According to DFT (r2SCAN), Na2Y2HfS6 (C2/m) has an electron effective mass along the b axis of 0.52 m0, an electron eff. mass (9° off the (100) normal) of 0.65 m0 and an electron effective mass at 9° from the c axis of 1.1 m0.